Computed values

Crystal & Space group & Functional & E$_{mix}$ (ref. NbPO$_5$ and TaPO$_5$, both P4/nmm) [meV per atom] \\
\hline
TaNbP2O10 & P4mm & PW91 & 0.732 \\